intermetallic Sc<sub>5</sub>Co<sub>2</sub>Sn (No. 140) | r2SCAN | magnetic moment 0.00 μB per atom
magnesium bismuth antimonide Mg<sub>5</sub>BiSb<sub>2</sub> (No. 71) | r²SCAN+rVV10 | states at the Fermi level per eV per atom of its element (Bi 6s) 0.004 | states at the Fermi level per eV per atom of its element (Bi 6p) 0.42 | states at the Fermi level per eV per atom of its element (Sb 5s) 0.010 | states at the Fermi level per eV per atom of its element (Sb 5p) 0.24